At the DFT-r2SCAN level, cubic Ag$_{7}$As (space group Fm-3m) shows a nearest neighbours (Ag–Ag) of 2.91 Å and a nearest neighbours (Ag–As) of 2.91 Å.
At the DFT-r2SCAN level, monoclinic CdO$_{6}$Se$_{2}$Sr (space group P2$_{1}$/c) shows a nearest neighbours (Se–O) of 1.70 Å, a nearest neighbours (Cd–O) of 2.23 Å and a nearest neighbours (Sr–O) of 2.47 Å.
At the DFT-r2SCAN level, monoclinic As$_{5}$Sc$_{6}$Se (space group C2/m) shows a nearest neighbours (Sc–As) of 2.69 Å and a nearest neighbours (Sc–Se) of 2.78 Å.
According to DFT-r2SCAN, monoclinic Ge$_{2}$Pd$_{3}$Y$_{2}$ (space group C2/m) has a nearest neighbours (Pd–Ge) of 2.59 Å and a nearest neighbours (Y–Ge) of 2.94 Å.
According to DFT-r2SCAN, tetragonal Ca$_{2}$Ir$_{3}$P$_{4}$Rh (space group P-4m2) has a nearest neighbours (Ir–P) of 2.34 Å, a nearest neighbours (Rh–P) of 2.44 Å and a nearest neighbours (Ca–P) of 3.08 Å.
According to DFT-r2SCAN, hexagonal Ba$_{3}$MoO$_{9}$Rh$_{2}$ (space group P6$_{3}$/mmc) has a nearest neighbours (Mo–O) of 1.92 Å, a nearest neighbours (Rh–O) of 2.02 Å and a nearest neighbours (Ba–O) of 2.83 Å.
At the DFT-r2SCAN level, hexagonal Fe$_{2}$Ti$_{3}$Zn$_{3}$ (space group P-62m) shows a nearest neighbours (Ti–Fe) of 2.50 Å and a nearest neighbours (Zn–Zn) of 2.60 Å.
According to r2SCAN+rVV10, monoclinic AgPdSb$_{6}$ (space group C2/m) has a nearest neighbours (Pd–Sb) of 2.69 Å and a nearest neighbours (Ag–Sb) of 2.79 Å.
At the DFT-r2SCAN level, orthorhombic GaMg (space group Pmma) shows a nearest neighbours (Mg–Ga) of 2.88 Å.
According to r2SCAN+U, orthorhombic NaO$_{4}$V$_{2}$ (space group Pmc2$_{1}$) has a nearest neighbours (V–O) of 1.84 Å and a nearest neighbours (Na–O) of 2.34 Å.
According to r2SCAN+rVV10, BaSb2 (space group Pc) has a nearest neighbours (Sb–Sb) of 2.80 Å and a nearest neighbours (Ba–Sb) of 3.45 Å.
According to r2SCAN+rVV10, LaAlBi2 (space group P6/mmm) has a nearest neighbours (Al–Al) of 2.55 Å, a nearest neighbours (Al–Bi) of 2.91 Å, a nearest neighbours (Bi–Bi) of 3.23 Å and a nearest neighbours (La–Bi) of 3.34 Å.
According to DFT-r2SCAN, La2MnAu3Ge4 (space group P-4m2) has a nearest neighbours (Au–Ge) of 2.54 Å, a nearest neighbours (Mn–Ge) of 2.62 Å and a nearest neighbours (La–Au) of 3.36 Å.
At the DFT-r2SCAN level, monoclinic Au$_{3}$InPd$_{6}$ (space group P2$_{1}$/m) shows a nearest neighbours (Pd–In) of 2.69 Å, a nearest neighbours (Pd–Pd) of 2.76 Å and a nearest neighbours (Pd–Au) of 2.78 Å.
At the DFT-r2SCAN level, Hf3NiIr2ZnAl2 (space group Amm2) shows a nearest neighbours (Ni–Al) of 2.43 Å, a nearest neighbours (Ni–Zn) of 2.49 Å, a nearest neighbours (Ir–Al) of 2.71 Å and a nearest neighbours (Hf–Ir) of 2.74 Å.
At the r2SCAN+U level, monoclinic Cl$_{6}$Tl$_{2}$U (space group C2/m) shows a nearest neighbours (U–Cl) of 2.61 Å and a nearest neighbours (Tl–Cl) of 3.25 Å.